First-principles data

gaseous SnCl2(NEt2) (name: dichloro(diethylamido)tin) was studied in binary-encounter-Bethe (BEB) theory on Hartree-Fock orbitals with an ωB97M-V threshold (remark: not checked against measurements), where its electron-impact ionization rate coefficient (Maxwellian electrons, kT = 2 eV) equals 6.5e-16 m³/s, its electron-impact ionization rate coefficient (Maxwellian electrons, kT = 3 eV) equals 4.9e-15 m³/s, its electron-impact ionization rate coefficient (Maxwellian electrons, kT = 5 eV) equals 3.1e-14 m³/s and its electron-impact ionization rate coefficient (Maxwellian electrons, kT = 10 eV) equals 1.6e-13 m³/s. electron-impact ion-pair formation from gas-phase HfCl₃(O₂CH) yielding HfCl₃⁺ and O₂CH⁻ was studied in B2GP-PLYP-D3(BJ)//ωB97X-D3(BJ) (remark: not checked against measurements), where its thermochemical threshold energy at 0 K equals 9.98 eV. An O atom (bonded to 1 In and 3 Zn; 3.05 Å from the defect) at interstitial H (charge -1; as a hydroxyl; nearest metals In at 2.5 Å, Zn at 2.7 Å, Zn at 2.7 Å, Zn at 2.7 Å and Zn at 2.7 Å) in a-InGaZnO (In:Ga:Zn = 1:1:4) was studied in LAK on r2SCAN geometries (remark: such values missed their lab check; a learned potential made the glass; metals trap two of the electrons, and in HSE06 such forms are almost never as stable as charge +1; includes a lasting rearrangement of the glass), where its quadrupole coupling C_Q of ¹⁷O equals 3.51 MHz. interstitial O near the interface of SiO2 on Si3N4 (1.9 Å into the amorphous SiO2 from interface 1, bonded to 2 Si at charge +2, bonded to 2 Si at charge -2, Fermi level at the VBM of amorphous Si3N4, against O2 molecules) was studied in r²SCAN (remark: one site in one model; not checked against measurements), where its formation energy (charge -1) equals 1.74 eV.